Calculations on ScTi2Co3 (P4/mmm) with PBEsol yield an elastic constant C13 of 138.9 GPa, an elastic constant C33 of 215.1 GPa, an elastic constant C44 of 61.15 GPa, a largest spin moment on one atom of 0.564 μB, a Poisson's ratio (Hill average) of 0.343 and a longitudinal speed of sound in a polycrystal of 5.694 km/s.

Calculations on Ir3Co4 (I4/mmm) with PBEsol yield an elastic constant C13 of 201.6 GPa, an elastic constant C33 of 372.9 GPa, an elastic constant C44 of 211.9 GPa, a largest spin moment on one atom of 1.510 μB, a Poisson's ratio (Hill average) of 0.251 and a longitudinal speed of sound in a polycrystal of 5.576 km/s.

With PBEsol, we obtain for MgY2Sc (P4/mmm) an elastic constant C13 of 40.75 GPa, an elastic constant C33 of 48.05 GPa, an elastic constant C44 of 34.71 GPa, a Poisson's ratio (Hill average) of 0.312, a longitudinal speed of sound in a polycrystal of 4.273 km/s and a transverse speed of sound in a polycrystal of 2.233 km/s.

Calculations on Be3Zn4Te7 (R3m) with PBEsol yield an elastic constant C13 of 29.56 GPa, an elastic constant C33 of 109.5 GPa, an elastic constant C44 of 25.43 GPa and a Poisson's ratio (Hill average) of 0.273.

With PBEsol, we obtain for Nb2RuCo3 (P63/mmc) an elastic constant C13 of 183.4 GPa, an elastic constant C33 of 403.6 GPa, an elastic constant C44 of 79.38 GPa, a largest spin moment on one atom of 0.329 μB, a Poisson's ratio (Hill average) of 0.330 and a longitudinal speed of sound in a polycrystal of 6.345 km/s.

With r²SCAN, we obtain for FeNbGe2 (P4/nmm) an elastic constant C13 of 98.33 GPa, an elastic constant C33 of 235.8 GPa, an elastic constant C44 of 94.48 GPa, a largest spin moment on one atom of 2.873 μB, a Poisson's ratio (Hill average) of 0.266 and a longitudinal speed of sound in a polycrystal of 5.820 km/s.

With PBEsol, we obtain for RaRhF6 (R-3m) an elastic constant C13 of 30.28 GPa, an elastic constant C33 of 104.8 GPa, an elastic constant C44 of 14.48 GPa, a largest spin moment on one atom of 0.580 μB, a Poisson's ratio (Hill average) of 0.327 and a longitudinal speed of sound in a polycrystal of 3.592 km/s.

With PBEsol, we obtain for RaZnPF (P4/nmm) an elastic constant C13 of 41.39 GPa, an elastic constant C33 of 86.88 GPa, an elastic constant C44 of 34.56 GPa and a Poisson's ratio (Hill average) of 0.271.